Computed values

Y3As2Te in P-3m1 / r2SCAN+rVV10 / elastic stiffness constant C11: 144 GPa / elastic stiffness constant C12: 38.1 GPa / elastic stiffness constant C13: 51.6 GPa / elastic stiffness constant C33: 127 GPa / elastic stiffness constant C44: 65.3 GPa / elastic stiffness constant C14: 20.4 GPa
Sr5Sb3F in I4/mcm / r2SCAN+rVV10 / elastic stiffness constant C11: 68.7 GPa / elastic stiffness constant C12: 17.9 GPa / elastic stiffness constant C13: 24.8 GPa / elastic stiffness constant C33: 60.2 GPa / elastic stiffness constant C44: 25.6 GPa / elastic stiffness constant C66: 32.4 GPa
ScHf2Ni4Ge4 in Immm / r²SCAN / elastic stiffness constant C44: 91.5 GPa / elastic stiffness constant C55: 88.0 GPa / elastic stiffness constant C66: 104 GPa
YZrRuIr in P4mm / r²SCAN / elastic stiffness constant C11: 244 GPa / elastic stiffness constant C12: 127 GPa / elastic stiffness constant C13: 109 GPa / elastic stiffness constant C33: 247 GPa / elastic stiffness constant C44: 58.8 GPa / elastic stiffness constant C66: 61.9 GPa
Co5O8 in C2 / r2SCAN+U / elastic stiffness constant C11: 235 GPa / elastic stiffness constant C12: 127 GPa / elastic stiffness constant C13: 133 GPa / elastic stiffness constant C22: 235 GPa / elastic stiffness constant C23: 134 GPa / elastic stiffness constant C33: 253 GPa
yttrium(III) selenide (Y2Se3) in Fddd / r2SCAN+rVV10 / elastic stiffness constant C11: 72.2 GPa / elastic stiffness constant C12: 22.2 GPa / elastic stiffness constant C13: 34.9 GPa / elastic stiffness constant C22: 99.9 GPa / elastic stiffness constant C23: 17.2 GPa / elastic stiffness constant C33: 94.6 GPa
Pd3Ag5 in Cmmm / r²SCAN / elastic stiffness constant C44: 44.8 GPa / elastic stiffness constant C55: 64.3 GPa / elastic stiffness constant C66: 67.9 GPa
Sr2In2Al in C2/m / r²SCAN / elastic stiffness constant C11: 67.3 GPa / elastic stiffness constant C12: 24.6 GPa / elastic stiffness constant C13: 16.1 GPa / elastic stiffness constant C22: 63.0 GPa / elastic stiffness constant C23: 28.2 GPa / elastic stiffness constant C33: 65.7 GPa